Crystal & System & Theory & Remark & Areal density of contacts from the film's Sc to the electrode's Mo [per nm²] & Shortest length of contacts from the film's Sc to the electrode's Mo [Å] & Mean length of contacts from the film's Sc to the electrode's Mo [Å] \\
\hline
w-Al₀.₆₇Sc₀.₃₃N(0001) capacitor (Mo(110) electrodes, shorted, V = 0) & 8 cation planes thick, ordered alloy with zigzag chains of the rarer cation, bcc Mo strained to fit the film, abrupt single-domain model, with Ru in place of the metal of the electrode's first plane at its top interface, polarized away from the top interface, at the interface that the polarization points toward & r2SCAN+rVV10 & not checked against measurements; an electrode reconstructed & 15.7 & 2.78 & 3.44 \\